Hf4Al3 [Cmmm], neutral interstitial C atom (C_i), 28-atom cell
functional: DFT-r2SCAN
largest displacement of a host atom: 0.334 Å